{"formula": "intermetallic Pd₆NiBi", "sg": "P4/mmm", "case": "+1% strain applied along the [001] axis", "xc": "r2SCAN meta-GGA", "N(E) within ~0.2 eV of E_F [states/eV per atom]": 1.016, "spin polarization P close to the Fermi level [%]": -51.71, "highest spin magnetic moment among all atomic sites [μB]": 1.178}